DFT results

[TM] Au6In3Sb2 [P21/c] (remark: doubtful: it includes the strain energy of another functional's geometry): formation energy from the elements = -0.02 eV atom⁻¹
[SevenNet-0 (machine-learned potential)] Fe6BSiGe [P-6]: formation energy from the elements = -0.33 eV atom⁻¹
[GGA-PBEsol] FeCo2Pt5Ni2 [P4/mmm]: formation energy from the elements = -0.11 eV atom⁻¹
[r2SCAN+SOC] La4RuCu3 [Pmm2]: formation energy from the elements = -0.19 eV atom⁻¹
[PET-MAD-S 1.6 (machine-learned potential)] HfNbZr2Ti4As4 [Amm2]: formation energy from the elements = -0.99 eV atom⁻¹
[r²SCAN] Ta3Mo2Rh [P4/mmm]: formation energy from the elements = -0.31 eV atom⁻¹
[DFT-LDA] InSb3Te6 [Pm]: formation energy from the elements = -0.16 eV atom⁻¹
[MACE-MPA-0 (machine-learned potential)] SiSO [I212121]: formation energy from the elements = -1.68 eV atom⁻¹